{"formula": "am-HfO2 with a surface F concentration of 6.7 at./nm²", "case": "surface Hf atom (bonded to 7 O, and to O of the adsorbate; 4.6 Å below the adsorbate-free surface's top heavy atom) beside reacted HCOOH (split into CHO2 (on Hf) and H (on O)), coverage 0.84 per nm²", "xc": "r2SCAN ΔSCF on r2SCAN+rVV10 geometries", "remark": "its lab check passed, but had no case like this; one small patch, and a learned potential made the glass; the surface is metastable, as it has a lower form; other products may be lower; less sure for a transition metal in a compound", "core-level Hf 4f7/2 binding-energy shift (relative to the substrate's own line) [eV]": -0.15, "initial-state part of the Hf 4f7/2 shift (relative to the substrate's own line) [eV]": -0.16, "final-state (screening) part of the Hf 4f7/2 shift (relative to the substrate's own line) [eV]": 0.01}